Formula	Symmetry	System	Functional	Remark	Result
theta-aluminium oxide(001) slab	#12	5.5 Å film	PBE	-	avg. NN distance rNN 1.764 Å; film thickness measured between the outermost atomic centers 4.281 Å; minimum interatomic distance 1.728 Å
Li2ZrWO6	#146	Mo_W, 1 in 4	PBEsol	-	substitution energy 0.9 eV
Al2In3P3Sb2	#8	-	r2SCAN	-	density 4.541 g/cm³; avg. NN distance rNN 2.491 Å; unit cell dimension a 14.04 Å; cell length b 4.237 Å; cell length c 10.38 Å; β angle of the conventional unit cell 119.5 °
NbSnS4	#10	isolated sheet, 1 layer	PBE+D3(BJ)	-	vacuum work function 5.7 eV
SnPb2S3(110) slab	#139	11.9 Å film	r2SCAN	-	calculated smallest direct gap 1.424 eV
gamma-TiCu(100) slab	-	7.8 Å film	LDA	-	vacuum work function 3.3 eV
LaNi2P2	I4/mmm	neutral P vacancy, 25-atom cell, from the pure elements	PBEsol	doubtful: it includes the strain energy of another functional's geometry	E_form 2.6 eV
CaSc2ZrO6	P21/c	-	PBEsol	-	unit cell dimension a 8.887 Å; cell length b 5.141 Å; cell length c 5.507 Å; density 4.189 g/cm³; avg. NN distance rNN 2.056 Å; β angle of the conventional unit cell 91.69 °
WPb2(0001) slab	#180	5.1 Å film	PBE	-	surface energy per unit area 0.4 J/m^2
Mn2PAsS6	#8	-	rev-vdW-DF2	-	mean layer spacing 6.234 Å
half-Heusler TiPtGe	F-43m	(110) surface, 10.5 Å film	PW91	-	electron affinity (EA) 4.2 eV
SnGe2SiO8	#3	-	PBE	-	unit cell dimension a 4.416 Å; cell length b 5.439 Å; cell length c 4.894 Å; density 5.935 g/cm³; avg. NN distance rNN 1.862 Å; β angle of the conventional unit cell 90.67 °
CdGe3S4	#160	-	PBE	doubtful	density of states within about 0.4 eV of the Fermi energy 0.052 states/eV per atom
NbWSe4	#187	P_Se (next to 3 W), 25% P	LDA	doubtful	density of states within about 0.4 eV of the Fermi energy 0.652 states/eV per atom
SnWO5	#8	In_Sn (site 2 of 3), 1 in 6	PBEsol	doubtful: the cell isn't fully relaxed	net magnetic moment of the simulation cell (spin only) 1 μB; largest local spin magnetic moment μ_spin 0.379 μB
BaNa2S2(11-20) slab	#164	13.6 Å film	PBE	-	ionization potential (IP) 4.4 eV